| Formula | Space group | System | Functional | Result |
|---|---|---|---|---|
| Co2AgCu(11-20) surface | R-3m | thickness t = 7.7 Å | DFT-PBEsol | density of states within about 0.2 eV of the Fermi level 1.063 states/eV per atom; spin polarisation near the Fermi level -67.67 %; largest spin moment on one atom 1.820 μB |
| Ti5V3C4 | Cm | neutral Va_C center (site 3 of 4), supercell of 36 atoms | hybrid DFT (HSE06) | density of states within about 0.4 eV of the Fermi level 0.492 states/eV per atom |